Calculated properties

Within r2SCAN+rVV10, N-covered Ir(100) at a coverage of 10.2 N atoms/nm², starting from the clean surface (periodic surface cell, 1.18 nm² in area) (remark: a rebuilt layer, which a real surface needn't reach; this method missed its lab check on level shifts) is found to have a work function of 5.78 eV and a change in work function from the unmodified surface of 0.04 eV.

OH adsorbates on η2-CuAl(001) with Al/Cu termination, b < c < a axis convention (slab area 1.23 × 10⁻¹⁴ cm² per cell) was studied in rev-vdW-DF2 (remark: the surface itself rearranges; at best metastable in rev-vdW-DF2; may be far too high, as forms that rebuild the surface were set aside), where its work function (13.0 per nm²) equals 4.08 eV and its mean Bader charge per adsorbate (13.0 per nm²) equals -0.83 e.

Within RPBE on rescaled r2SCAN geometries, a substrate-free layer, 0.4 nm thick, parallel to the (11-20) plane of intermetallic Ni2Al3 (#164) (2-atomic-layer-thick film) (remark: this method missed its lab check on elements' work functions) is found to have a work function of 4.48 eV.

an adlayer of atomic Al on Al-terminated D023-ZrAl3(110) (1.47 nm² cell) was studied in rev-vdW-DF2, where its work function (0.7 per nm²) equals 4.25 eV, its mean Bader charge per adsorbate (0.7 per nm²) equals 0.02 e, its work function (2.0 per nm²) equals 4.32 eV, its mean Bader charge per adsorbate (2.0 per nm²) equals 0.02 e, its work function (16.3 per nm²) equals 4.28 eV and its mean Bader charge per adsorbate (16.3 per nm²) equals 0.00 e.

initially bare Ru(0001), after adsorbing 4.0 I per nm² (0.76 nm² cell) was studied in r2SCAN+rVV10 (remark: this method missed its lab check on level shifts), where its work function equals 4.29 eV and its change in work function from the unmodified surface equals -0.78 eV.

S-covered Al(100) at a coverage of 6.3 S atoms/nm², starting from the clean surface (periodic surface cell, 1.27 nm² in area) was studied in r2SCAN+rVV10 (remark: a rebuilt layer, which a real surface needn't reach; this method missed its lab check on level shifts), where its work function equals 4.86 eV and its change in work function from the unmodified surface equals 0.44 eV.

A free-standing 1.05 nm diameter [10-10] nanowire of Re (P63/mmc) (28 atoms per repeat) was studied in RPBE on rescaled r2SCAN geometries (remark: this method missed its lab check on elements' work functions), where its work function equals 4.31 eV.

an adlayer of cod on Al/Cu-terminated θ-CuAl2(101) (1.88 nm² cell, cod: 1,5-cyclooctadiene) was studied in rev-vdW-DF2, where its work function (3.2 per nm²) equals 3.94 eV and its mean Bader charge per adsorbate (3.2 per nm²) equals -0.75 e.

A freestanding nanowire (growth direction [100], diameter 0.47 nm) of platinum dialuminide (#225) (wire stoichiometry Al4Pt2, 6 atoms in the 1D unit cell) was studied in PBEsol on rescaled r2SCAN geometries (remark: this method missed its lab check on elements' work functions), where its work function equals 4.35 eV.

A free-standing 0.73 nm thick (110) film of Ni (Fm-3m) (6 atomic layers) was studied in GGA-PBEsol (remark: this method missed its lab check on elements' work functions), where its work function equals 4.58 eV.

A free-standing 0.71 nm thick (111) film of Ag (Fm-3m) (3 atomic layers, with 6.9 N atoms/nm² adsorbed in an ordered layer on the top face) was studied in r²SCAN (remark: this method missed its lab check on elements' work functions; magnetic here, unlike the bulk, perhaps spuriously; the adsorbed layer is unstable against desorbing as molecules), where its work function (mean of the top and bottom faces) equals 5.27 eV.

Within rev-vdW-DF2//r2SCAN+rVV10, a restructured form of adsorbate-free C54-TiSi2(001) after adsorbing 5.1 F per nm² (periodic surface cell, 1.57 nm² in area) (remark: a rebuilt layer, which a real surface needn't reach) is found to have a work function of 6.09 eV and a change in work function from the unmodified surface of 1.51 eV.

A freestanding nanowire (growth direction [0001], diameter 1.24 nm) of palladium silicide (#189) (wire stoichiometry Pd20Si10, 30 atoms in the 1D unit cell) was studied in r²SCAN (remark: this method missed its lab check on elements' work functions), where its work function equals 4.58 eV.

N-covered Rh(100) at a coverage of 7.0 N atoms/nm², starting from the clean surface (periodic surface cell, 1.15 nm² in area) was studied in rev-vdW-DF2//r2SCAN+rVV10 (remark: r2SCAN+rVV10 missed its lab check on level shifts; r2SCAN+rVV10's magnetism here may be an artefact), where its work function equals 5.59 eV and its change in work function from the unmodified surface equals 0.21 eV.

Within r²SCAN, a freestanding nanowire (growth direction [0001], diameter 0.43 nm) of tungsten carbide (#187) (wire stoichiometry W2C2, 4 atoms in the 1D unit cell) (remark: this method missed its lab check on elements' work functions; partly reconstructed from the ideal cut; magnetic here, unlike the bulk, perhaps spuriously) is found to have a work function of 4.75 eV.

Within RPBE//r2SCAN+rVV10, ZrN (100) surface, bare before adsorption, with 19.1 × 10¹⁴ F atoms/cm² adsorbed (periodic surface cell, 0.84 nm² in area) (remark: a rebuilt layer, which a real surface needn't reach; the slab may be too thin) is found to have a work function of 6.38 eV and a change in work function from the unmodified surface of 4.25 eV.